Compound; Case; Method; Remark; Passivation reaction energy (negative if exothermic) exchanging atoms with N2 molecules (Fermi level at mid-gap of monolayer MoS2) [eV]; Passivation reaction energy (negative if exothermic) from NH3, releasing 3/2 H2 (Fermi level at mid-gap of monolayer MoS2) [eV]
oxygen-vacancy–nitrogen complex near the interface of amorphous-SiO2-capped monolayer MoS2; 1.8 Å into the a-SiO2 from interface 1; HSE06+D3(BJ); "one site in one model; not checked against measurements"; -0.59; 0.53